CH₃CH₂OH* → CH₂CH₂OH* + H* on Ru(0001) with 3.1 nm⁻² of preadsorbed N,N'-dimethylacetamidinate, 1.59 nm² cell, Me-amd: N,N'-dimethylacetamidinate / harmonic transition-state theory on r2SCAN+rVV10//rev-vdW-DF2 (remark: the same calculation in rev-vdW-DF2 missed its lab check on clean surfaces' barriers) / log₁₀ of the forward rate constant kf (s⁻¹) at 200 °C: 2.7 / log₁₀ of the forward rate constant kf (s⁻¹) at 300 °C: 4.2 / log₁₀ of the forward rate constant kf (s⁻¹) at 400 °C: 5.3 / base-10 logarithm of the per-site reverse rate constant in s⁻¹ at 300 °C and unit coverages: 7.0 / log10 of the probability of reaction per impinging gas molecule at 300 °C, provided the layer does not block it: -7.2
surface reaction CHCCO_ads → CHC_ads + CO_ads over Rh(100) / harmonic transition-state theory on r2SCAN+rVV10//rev-vdW-DF2 (remark: the same calculation in rev-vdW-DF2 missed its lab check on barriers) / log₁₀ of the forward rate constant kf (s⁻¹) at 200 °C: 9.5 / log₁₀ of the forward rate constant kf (s⁻¹) at 300 °C: 10.2 / log₁₀ of the forward rate constant kf (s⁻¹) at 400 °C: 10.7 / base-10 logarithm of the per-site reverse rate constant in s⁻¹ at 300 °C and unit coverages: -0.6
scission of chemisorbed Ni(NO) into adsorbed Ni and adsorbed NO on Al-terminated NiAl(100) / harmonic transition-state theory on optB88-vdW//rev-vdW-DF2 (remark: the same calculation in rev-vdW-DF2 missed its lab check on barriers) / log₁₀ of the forward rate constant kf (s⁻¹) at 200 °C: 4.1 / log₁₀ of the forward rate constant kf (s⁻¹) at 300 °C: 5.6 / log₁₀ of the forward rate constant kf (s⁻¹) at 400 °C: 6.7 / base-10 logarithm of the per-site reverse rate constant in s⁻¹ at 300 °C and unit coverages: -6.9
the reaction MoH2Cp2* + O* → MoH2(Cp)* + cyclo[CH(O)CHCHCHCH]* on Mo(110) precovered with 6.8 O per nm², 1.75 nm² cell / harmonic transition-state theory on optB88-vdW//rev-vdW-DF2 (remark: the same calculation in rev-vdW-DF2 missed its lab check on clean surfaces' barriers; an adsorbate's ring lies on the surface, and has nearly left its metal; the barrier may be far too high, as the path may not begin at the reactant's lowest pose; the barrier may be too low, as DFT didn't follow the whole path; DFT didn't follow the whole path; may be too fast, as any rise to the separated fragments isn't counted) / 200 °C forward rate constant per site at unit coverages, log10(k/s⁻¹): -5.6 / 300 °C forward rate constant per site at unit coverages, log10(k/s⁻¹): -2.4 / 400 °C forward rate constant per site at unit coverages, log10(k/s⁻¹): -0.1